Simulation summary

With PBEsol+SOC, we obtain for Sn2FeY6 (No. 189) a theoretical Eg of 0.00 eV. Calculations on neutral Cl on the S site in a sheet of AlSCl (supercell size: 36 atoms) with HSEsol (remark: doubtful: the step to a band edge, which was taken from another method's bands, may not hold here) yield an E_vac − E_VBM of 4.28 eV.